O vacancy near the interface of amorphous HfO2 on one-layer WS2, at a depth of 5.2 Å in amorphous HfO2 from interface 1, 4-fold coordinated by Hf
functional: HSE06+D3(BJ)
remark: one site in one model; one charge is only metastable; includes a wider rearrangement of the stack; not converged with the cell's size; a lower structure may be missing; this method missed its lab check
ε(+2/+1) − E_VBM (monolayer WS2): 3.84 eV
transition level below conduction band of monolayer WS2 (+2/+1): -1.77 eV
ε(+2/+1) − E_VBM, a-HfO2: 5.13 eV
E_CBM(a-HfO2) − ε(+2/+1): 0.42 eV
ε(+2/0) − E_VBM (monolayer WS2): 2.99 eV
transition level below conduction band of monolayer WS2 (+2/0): -0.92 eV